{"compound": "VMoO5", "system": "2D sheet, -2% uniaxial strain in its plane, at right angles to a shortest lattice vector", "method": "r²SCAN", "remark": "doubtful", "total magnetic moment per atom [μB per atom]": 0.14}
{"compound": "Mg2Co2Ta2O9", "space_group": "No. 165", "method": "PBE+U", "total magnetic moment per atom [μB per atom]": 0.40}